Calculated properties

We ran r2SCAN with spin–orbit coupling on As2Se3 (space group C2/m) (remark: The undoped crystal's own electrons and holes change the coefficient by 10 μV/K or more up to 10¹⁸ per cm³ at 600 K and up to 10¹⁹ at 900 K, and the second set's often at heavier doping and lower temperature too. Those values, of which some even have their sign reversed, hang on the gap, and on giving electrons and holes the same relaxation time. r2SCAN usually makes a gap too narrow. HSE06 gives these bands a gap of 1.03 eV) and found that its thermoelectric power of the undoped crystal at 600 K with density-of-states scattering is -610 μV K⁻¹ and its thermoelectric power of the undoped crystal at 900 K with density-of-states scattering is -408 μV K⁻¹.
We ran HSE06 with spin–orbit coupling on ordered CdSnSb0.5P1.5 (space group C2, monoclinic) and found that its thermoelectric power of the undoped crystal at 600 K with density-of-states scattering is -659 μV K⁻¹ and its thermoelectric power of the undoped crystal at 900 K with density-of-states scattering is -430 μV K⁻¹.
When Sr2SnTe2S2 (space group P21/m, monoclinic) is calculated with HSE06 with spin–orbit coupling, the thermoelectric power of the undoped crystal at 600 K with density-of-states scattering is -240 μV K⁻¹ and the thermoelectric power of the undoped crystal at 900 K with density-of-states scattering is -228 μV K⁻¹.
We ran HSE06 with spin–orbit coupling on copper(I) phosphate (Cu3PO4) (space group I-42m, tetragonal) and found that its thermoelectric power of the undoped crystal at 900 K with density-of-states scattering is -684 μV K⁻¹.